Computed values

When B11 TiAg in P4/nmm (-1.6% uniaxial strain along [110]) is calculated with HSE, the energy relative to the unstrained cell is 0.953 meV/atom and the uniaxial stress, positive in tension is -1.101 GPa.
We ran HSE on La2Cu2O5 in Pbam, #55 (biaxial ε_∥ = -2.4%, (001) plane) (remark: doubtful) and found that its energy relative to the unstrained cell is 11.90 meV/atom.
When anatase TiO2 (biaxial ε_∥ = -1%, (001) plane) is calculated with GGA-PBEsol, the energy relative to the unstrained cell is 2.047 meV/atom and the mean in-plane stress, positive in tension is -2.748 GPa.
When ZnSc4As4S in R3m, #160 (uniaxially strained by -1.5% along [11-20], zero transverse strain) is calculated with MACE-MPA-0+D3(BJ) (machine-learned potential), the energy relative to the unstrained cell is 1.032 meV/atom and the uniaxial stress, positive in tension is -0.899 GPa.
When SrZnBiF in P4/nmm, #129 (biaxial ε_∥ = +1%, (001) plane) is calculated with Hartree-Fock, the energy relative to the unstrained cell is 1.739 meV/atom and the mean in-plane stress, positive in tension is 1.022 GPa.
We ran rigid-ion Morse (force field) on NiCr2SnO6 in R3, #146 (biaxial ε_∥ = +0.75%, (11-20) plane) and found that its energy relative to the unstrained cell is 1.270 meV/atom and its mean in-plane stress, positive in tension is 2.563 GPa.
When TiNbW2Al12 in Pmmm, #47 (uniaxially strained by +1.5% along [100], zero transverse strain) is calculated with PET-OMAD-S (machine-learned potential), the energy relative to the unstrained cell is 2.002 meV/atom and the uniaxial stress, positive in tension is 2.779 GPa.
When HfPd2In in P4/mmm (+1.6% biaxial strain in the (001) plane, other dimensions held) is calculated with MACE-MPA-0 (machine-learned potential), the energy relative to the unstrained cell is 7.363 meV/atom and the mean in-plane stress, positive in tension is 3.851 GPa.